Computed values

1. MgGaAlS3Se (No. 8): hybrid DFT (HSE06) ΔE vs. P1 order 17.64 meV/atom
2. Cd2SnSe3S (No. 8), Cm order with 67% unlike pairs: DFT (r2SCAN) ΔE vs. P1 order 1.902 meV/atom
3. SrAg2SnS3Se (No. 4): DFT (LDA) (remark: doubtful: it includes the strain energy of another functional's geometry) ΔE vs. P1 order -1.199 meV/atom
4. SrAg2GeS3Se (P2): DFT (PBEsol) ΔE vs. P1 order 1.873 meV/atom